| compound | space group | theory | remark | result |
|---|---|---|---|---|
| CrNi2Si3 | Pmc21 | r2SCAN | metallic, and in good metals electrons carry most of the heat | bulk over shear modulus 1.77; longitudinal sound speed 7.59 km/s; transverse sound speed 4.31 km/s; mean sound speed 4.79 km/s; Debye temperature 624 K; minimum lattice thermal conductivity 1.7 W/(m K) |
| HgC<sub>3</sub>NH<sub>4</sub>Br<sub>2</sub> | #2 | r²SCAN+rVV10 | - | electron mass (at 21° from a) 1.1 m_e; electron mass (at 18° from c) 2.6 m_e; electron mass (at 16° from the normal to the ac plane) 4.8 m_e |
| PdNbTi<sub>2</sub> | #123 | r2SCAN | - | colour CIELAB (L*) 86; colour CIELAB (a*) -3; colour CIELAB (b*) 11; colour CIELAB (C*) 11 |
| C<sub>10</sub>H<sub>10</sub>FN<sub>2</sub>O<sub>2</sub>V | #15 | r²SCAN+rVV10 shifted to the HSE06 gap | - | onset of direct absorption at 1 per μm 4.91 eV; computed onset above band gap 0.04 eV; onset of direct absorption at 10 per μm 5.46 eV; direct absorption at 589 nm 0.00 per μm; efficiency of an ideal solar cell 0.5 μm thick by direct absorption 0.0 % |
| Ti3MoAu | Cmcm | r2SCAN | - | mean Bader basin volume (Ti) 11.9 Å³; mean Bader basin volume (Mo) 21.0 Å³; mean Bader basin volume (Au) 23.8 Å³ |
| TmBaF<sub>5</sub> | #15 | HSE06 | 4f levels left out | computed least direct gap 9.66 eV |
| W2Ir3Zn | P4/mmm | r2SCAN | - | nearest neighbours (Ir–Zn) 2.66 Å; nearest neighbours (W–Ir) 2.69 Å |
| AuAg | #141 | r2SCAN | - | interband ε2 (0.5 eV) 36; interband ε2 (0.75 eV) 23; interband ε2 (1 eV) 21; interband ε2 (1.25 eV) 8.0; interband ε2 (1.5 eV) 4.2; interband ε2 (2 eV) 1.7 |
| RhCoZr<sub>2</sub> | #11 | r2SCAN | - | elastic constant (C11) 206 GPa; elastic constant (C12) 131 GPa; elastic constant (C13) 119 GPa; elastic constant (C22) 216 GPa; elastic constant (C23) 112 GPa; elastic constant (C33) 172 GPa |
| CmTeCl | #129 | r²SCAN+rVV10 | - | effective density of valence states at 300 K 1.6e+19 per cm³; distance to the next valence band of its spin 0.00 eV; distance to the valence top of the other spin 0.38 eV |
| Sn<sub>7</sub>Cu<sub>2</sub>Sr<sub>3</sub> | #65 | r2SCAN | - | reflectance (450 nm) 54 %; reflectance (550 nm) 59 %; reflectance (633 nm) 63 %; reflectance (650 nm) 64 % |
| CrTi2Te6 | C2/m | r²SCAN+rVV10 | - | bulk modulus 33 GPa |
| SrAu2Bi3 | C2/m | r²SCAN+rVV10 | - | plasma frequency 3.53 eV; rms Fermi velocity 4.81 ×10⁵ m/s; resistivity times mean free path 20.9 ×10⁻¹⁶ Ω m²; lowest plasma frequency 2.86 eV; highest plasma frequency 3.89 eV; resistivity times mean free path along best axis 18.2 ×10⁻¹⁶ Ω m² |
| Ga<sub>2</sub>Pt<sub>9</sub>Ti | #123 | r2SCAN | - | interband ε2 (0.5 eV) 20; interband ε2 (0.75 eV) 25; interband ε2 (1 eV) 34; interband ε2 (1.25 eV) 38; interband ε2 (1.5 eV) 33; interband ε2 (2 eV) 39 |
| OsCs<sub>3</sub>O<sub>5</sub> | #63 | HSE06 | - | computed least direct gap 1.47 eV |
| RhBaGe<sub>2</sub> | #63 | r2SCAN | - | colour CIELAB (L*) 72; colour CIELAB (a*) 1; colour CIELAB (b*) 9; colour CIELAB (C*) 9 |